Computed values

Task: estimate the rev-vdW-DF2 result for the reaction SiCl3I* → SiCl2I* + Cl* on Ru/Si-terminated CsCl-type RuSi(110) (remark: this method missed its lab check; only an estimate, as no saddle converged).
Answer: activation barrier from the adsorbed reactant 0.13 eV and energy of the transition state relative to the gas-phase reactant -0.61 eV